First-principles data

r2SCAN+rVV10 run on C24H22Na2O12P4 in P-1, (110) surface, ending in H (out of H3C2PO) over 2 O, HO, half a plane of H, half a plane of H, HC, P, H2C2PO (out of H3C2PO) and C, from the bulk band edges finished: ionization energy = 7.0 eV
HSE06 run on θ-Al2O3 in C2/m, vacancy of Al next to a vacancy of O finished: transition level above valence band (+2/+1) = 0.09 eV, transition level below conduction band (+2/+1) = 6.48 eV, transition level above valence band (+1/0) = 0.84 eV, transition level below conduction band (+1/0) = 5.73 eV, transition level above valence band (0/-1) = 1.56 eV, transition level below conduction band (0/-1) = 5.01 eV
r2SCAN run on monoclinic PbBiO5As(001) in C2/m, O-terminated, with As beneath, from the bulk band edges finished: electron affinity = 5.0 eV
r2SCAN+rVV10 run on rhombohedral SbSiSe3(10-17) in R-3, Se-terminated, with Se (out of SiSe), Si (out of SiSe), SbSe and Se beneath finished: surface energy = 0.3 J/m2
r2SCAN run on CaFe2O4-type Gd2BaO4(001), O-terminated, with O and Ba beneath finished: calculated gap at face = 3.02 eV
r2SCAN with HSE06 band edges run on orthorhombic Al4BaO7 in Pmn21, Ti_{Al} defect, Wyckoff 4b, (x, y, z) = (0.12, 0.68, 0.48) finished: unpaired electrons (charge +1) = 0.00, unpaired electrons (charge 0) = 1, unpaired electrons (charge -1) = 0.00
r2SCAN with HSE06 band edges run on tetragonal silicon(IV) sulfide in I-42d, Cl_{S} defect finished: emission width at 300 K (hole capture at charge 0) = 0.59 eV
r2SCAN+rVV10 with HSE06 band edges run on triclinic AlK3As2 in P-1, V_{K} defect, Wyck. 2i, x/a = 0.22, y/b = 0.58, z/c = 0.26 (remark: further charges may be stable) finished: transition level above valence band (0/-1) = 0.38 eV, transition level below conduction band (0/-1) = 0.78 eV
r2SCAN+rVV10 with HSE06 band edges run on monoclinic In2Ag2TeSe3 in C2, N_{Te} defect finished: transition level above valence band (0/-1) = 0.05 eV, transition level below conduction band (0/-1) = 0.88 eV
HSE06 run on CoPSe in Pbca, (010) surface, ending in Se over CoP, from the bulk band edges finished: electron affinity = 4.4 eV
r2SCAN with HSE06 band edges run on monoclinic TiGeO4 in P21/c, N_{O} defect, site 4e, (x, y, z) = (0.35, 0.7, 0.66), μ limit with the lowest defect E_form finished: formation energy with Fermi level in mid gap = 2.73 eV
r2SCAN run on monoclinic AlNd2Ge6(110) in C2/m, Ge-terminated, with Nd beneath finished: work function = 3.8 eV
r2SCAN+rVV10 with HSE06 band edges run on CsTmZnSe3 in Cmcm, Ba on Cs's site, in the growth that favours it most finished: formation energy with Fermi level at valence band top (charge +1) = -0.98 eV, formation energy with Fermi level at valence band top (charge -1) = 4.49 eV
r2SCAN run on LaGaOS2 in Pbcm, (010) surface, ending in S over La, from the bulk band edges finished: ionization energy = 6.0 eV
r2SCAN run on L12 IrMn3 in Pm-3m, aluminum dissolved at low concentration (remark: it replaces Mn) finished: heat of solution at saturation = 0.04 eV, change of volume = -0.3 Å³ per solute atom
r2SCAN+U run on monoclinic Co5Sr6O15(001) in C2, terminated by 2 O, with Sr beneath and, on the other side, O-terminated, with SrCo beneath finished: mean surface energy = 1.03 J/m², empty surface states below conduction bottom = 0.38 eV, mean tensile surface stress averaged over directions = 0.9 N/m